DFT results

TiWN (space group P3m1) / PBEsol / (ρλ)_avg over directions 10.03 10⁻¹⁶ Ω m² / ρλ perpendicular to the c-axis 10.36 10⁻¹⁶ Ω m² / out-of-plane (c-axis) ρλ product 9.445 10⁻¹⁶ Ω m² / isotropic Poisson ratio (VRH) 0.277 / vL (polycrystal) 6.394 km/s / polycrystalline transverse sound velocity 3.552 km/s
Bi₄CdGa₄Ni (space group C222), 3 GPa / PBEsol / lattice parameter a 6.402 angstrom / unit cell dimension b 11.46 angstrom / unit cell dimension c 6.213 angstrom / ρ_calc 9.371 g/cm³ / mean distance to the closest neighbouring atom 2.677 angstrom / minimum distance from Ni to its nearest neighbors 2.591 angstrom